Simulation summary

AuPtNbTa (P4mm)
functional: DFT (r2SCAN)
unscreened plasma energy of free electrons: 3.56 eV
least unscreened plasma energy over polarisations: 2.52 eV
lowest plasmon: 14.58 eV
sunlight absorbed by an opaque piece: 45 %
daylight through a 10 nm film: 18 %
width of hyperbolic range: 0.00 eV

BaTa2F11 (Ibam)
functional: DFT (r2SCAN)
states at the Fermi level: 0.067 per eV per atom

La6As2P3Se (C2/m)
functional: r2SCAN+rVV10
elastic constant (C11): 169 GPa
elastic constant (C12): 28.3 GPa
elastic constant (C13): 32.6 GPa
elastic constant (C22): 135 GPa
elastic constant (C23): 66.7 GPa
elastic constant (C33): 129 GPa

monoclinic CrI3
functional: r2SCAN+U+rVV10
gap slope with pressure: -86.0 meV/GPa
calculated gap slope with log volume: 1.42 eV
log moment slope with log volume: 0.20
hydrostatic bulk modulus: 16.5 GPa

RbHfTiN3 (Cmcm)
functional: DFT (r2SCAN)
electrons per atom (filled shells, N 2p): 4.2
band centre from the valence band top (filled shells, N 2p): -2.25 eV

Nb9PdAs7 (P-6)
functional: DFT (r2SCAN)
absorption of a small sphere in water (400 to 700 nm): 13 μm²/μm³
absorption of a small sphere in water (700 to 1350 nm): 4.7 μm²/μm³

Sc2SrO4 (C2/c)
functional: DFT (r2SCAN)
gap slope with pressure: 1.8 meV/GPa
calculated gap slope with log volume: -0.24 eV
calculated least direct gap slope with log volume: 0.14 eV
hydrostatic bulk modulus: 134 GPa

CoCrP2 (Pmn21)
functional: DFT (r2SCAN)
mean Bader basin volume (Cr): 9.1 Å³
mean Bader basin volume (Co): 10.1 Å³
mean Bader basin volume (P): 15.1 Å³